{"formula": "Si(100)-(2×1), with one H on each dimer atom", "case": "recoil ejection of SiH from the surface, kick 25° from the outward normal at a random open azimuth to the group SiH as a whole, which has 3 Si-Si bonds to the surface and whose Si lies 1.39 Å below the highest atom, 1.18 nm² cell at 0 K", "xc": "r2SCAN+rVV10 on r2SCAN geometries", "remark": "the same calculation in r2SCAN missed its lab check on differences between elements' cohesive energies", "energy cost of removing a neutral SiH group with both fragment and surface held rigid [eV]": 7.25}